r2SCAN run on Pr₁₁Ni₄In₉ (Cmmm, #65) finished: ⟨V_Bader⟩(Pr) = 23.5 Å³, ⟨V_Bader⟩(Ni) = 21.3 Å³, ⟨V_Bader⟩(In) = 32.1 Å³
r²SCAN+rVV10 run on CsIn₂Br₄ (C2, #5) finished: ⟨V_Bader⟩(Cs) = 38.1 Å³, ⟨V_Bader⟩(In) = 28.2 Å³, ⟨V_Bader⟩(Br) = 39.2 Å³
r2SCAN run on IrZn₁₃ (C2/m, #12) finished: ⟨V_Bader⟩(Ir) = 19.6 Å³, ⟨V_Bader⟩(Zn) = 13.9 Å³
r²SCAN+U run on Cs₂U₂O₅F₂ (C2/m, #12) finished: ⟨V_Bader⟩(Cs) = 35.5 Å³, ⟨V_Bader⟩(U) = 16.4 Å³, ⟨V_Bader⟩(O) = 17.4 Å³, ⟨V_Bader⟩(F) = 17.0 Å³
r²SCAN+rVV10 run on Bi₃Te₄ (R3̄m, #166) finished: ⟨V_Bader⟩(Bi) = 28.9 Å³, ⟨V_Bader⟩(Te) = 38.6 Å³
r²SCAN+rVV10 run on Rb₃La₃PuSe₈ (R3̄m, #166) finished: ⟨V_Bader⟩(Rb) = 29.4 Å³, ⟨V_Bader⟩(La) = 22.5 Å³, ⟨V_Bader⟩(Pu) = 20.3 Å³, ⟨V_Bader⟩(Se) = 40.9 Å³
r²SCAN+rVV10 run on Ba3N2 (P-3m1) finished: ⟨V_Bader⟩(Ba) = 35.0 Å³, ⟨V_Bader⟩(N) = 19.9 Å³
r2SCAN run on Rb₃Li₂GaMo₄O₁₆ (I4̄2d, #122) finished: ⟨V_Bader⟩(Rb) = 25.5 Å³, ⟨V_Bader⟩(Li) = 3.0 Å³, ⟨V_Bader⟩(Ga) = 8.8 Å³, ⟨V_Bader⟩(Mo) = 11.0 Å³, ⟨V_Bader⟩(O) = 17.5 Å³